Formula	Symmetry	System	Theory	Average nearest-neighbor distance [Å]	Extent of the slab's atomic coordinates along the surface normal [Å]	Shortest interatomic contact [Å]
tetragonal MgYGe (001)	I4/mmm	7.6 Å thick layer	r2SCAN meta-GGA	2.967	5.011	2.957
trigonal Sr3SSe2 (11-20)	P-3m1	4.3 Å thick layer	HSE06 hybrid DFT	2.865	2.301	2.796
rhombohedral MgSc4PtCu2 (10-10)	R-3m	5.4 Å thick layer	r2SCAN meta-GGA	2.673	4.535	2.523
tetragonal HfNb4N5 (100)	I4/m	7.0 Å thick layer	r2SCAN meta-GGA	2.116	6.510	2.048
tetragonal Pt3Zn2 (110)	P4/mmm	6.0 Å thick layer	r2SCAN meta-GGA	2.632	4.242	2.587
MgIr2Sn2	P-3m1	(10-10) surface, 11.6 Å film	r2SCAN meta-GGA	2.644	10.31	2.557
trigonal Mg6Pt2Ag (10-11)	P-3m1	3.6 Å thick layer	r2SCAN meta-GGA	2.595	3.412	2.519
tetragonal BaCrS2 (100)	P4/nmm	11.4 Å thick layer	r2SCAN meta-GGA	2.581	9.572	2.376